CuSrAsH in P4/nmm, No. 129 by r2SCAN+rVV10 → difference in %R between polarizations (λ = 1064 nm) 36 points
SrCuPH in P4/nmm by r2SCAN+rVV10 → difference in %R between polarizations (λ = 1064 nm) 79 points